Simulation summary

Crystal	Space group	System	Functional	Result
NaMgRbTe2	I-4m2, No. 119	-	PBEsol	static permittivity 12.1
C12H10Cl2CdN2O4	P-1, No. 2	-	rVV10	energy of formation -0.48 eV/atom
ordered Hg0.4Cd0.6Se0.8Te0.2	Imm2, No. 44	-2% biaxial strain in the (100) plane	r2SCAN	volume 29.8 Å³/atom
UCdBa2O6	Fm-3m, No. 225	-	HSE06	computed smallest direct gap 3.678 eV